bare Mo(110) slab, MoCl5 adsorbed on a full inhibitor layer of tris(dimethylamino)(methyl)silane (bound by SiMe(NMe2)3 → SiC5H15N2* + C2H6N*; 1.3 per nm²), 1.54 nm² supercell by transition-state theory on r2SCAN+rVV10 (remark: not checked against measurements; the adsorbed precursor is ionized, so this holds only at about one per cell; with estimated vibrations) → activation energy for molecular desorption from the Arrhenius equation at 400 °C 2.21 eV, log10 of the pre-exponential for desorption of the adsorbed molecule without reaction, in s⁻¹, at 400 °C 16.8, common logarithm of k_des in s⁻¹ for the molecularly adsorbed species leaving intact at 250 °C -4.5, common logarithm of k_des in s⁻¹ for the molecularly adsorbed species leaving intact at 400 °C 0.3, common logarithm of k_des in s⁻¹ for the molecularly adsorbed species leaving intact at 550 °C 3.3
bare Cu(111) slab, reaction [C8H17S]* + HfCl4 → Cl* + [C8H17S]HfCl3 at a full inhibitor layer of 1-octanethiol (bound by OctSH → C8H17S* + ½ H2; 6.1 per nm²), 10 Pa gas pressure, 1.48 nm² cell by transition-state theory on rev-vdW-DF2//r2SCAN+rVV10 (remark: not checked against measurements; from a constrained structure, not a true saddle; with estimated vibrations) → log10 of the rate constant from the adsorbed state in s⁻¹ at 250 °C -24.9
gas-phase dissociative ionization e⁻ + GaMe2(CH2SiMe3) → GaMe(CH2SiMe3)⁺ + CH3 + 2 e⁻ by PBE0-D3(BJ)//ωB97X-D3(BJ) (remark: not checked against measurements) → thermochemical threshold at 0 K 8.73 eV
bixbyite In2O3 (Ia-3), N on O's site next to N on O's site, charge +1, spin 1/2, about C2 symmetry, nucleus: In with 5 O at 2.17 to 2.20 Å and 1 N at 2.28 Å, 2.28 Å from the atom with the most spin, mean of 2 alike by HSE06 → ¹¹⁵In nuclear quadrupole coupling constant 120 MHz, asymmetry parameter of the electric-field-gradient (EFG) tensor 0.66, integrated spin magnetization in the atom's Voronoi volume 0.002 electrons, site-projected net spin of s character (PAW sphere) -0.001 electrons, PAW-sphere p spin population of the atom 0.001 electrons, d-projected spin magnetization within the atom's PAW sphere 0.003 electrons